Within harmonic transition-state theory on optB88-vdW//rev-vdW-DF2, the reaction CHCHO* → C2H2* + O* on Mo(110) (remark: the same calculation in rev-vdW-DF2 missed its lab check on barriers) is found to have a log10 of the forward rate constant in s⁻¹ at 200 °C of 12.5, a log10 of the forward rate constant in s⁻¹ at 300 °C of 12.6, a log10 of the forward rate constant in s⁻¹ at 400 °C of 12.7 and a log10(k_rev/s⁻¹) at 300 °C, per site at unit coverages of -8.0.